When the band of the Si-O stretch of OH bonded to Hf and Si (one mode per cell) at the reacting site before the step O-H* + O-Hf(OMe)3* → (O)2Hf(OMe)2* + MeOH (earlier: Hf(OMe)4 monomer binds at O-H and loses OMe as MeOH) on amorphous SiO2 with a surface OH density of 4.1 nm⁻² (1.5 nm² cell) is calculated with DFT (PBEsol) (remark: one small patch, and a learned potential made the glass), the average interatomic distance in the bonds that stretch is 1.663 Å.